DFT results

formula	space group	method	formation energy [eV/atom]
La3Ru2Zn4	C2/m	DFT-r2SCAN	-0.32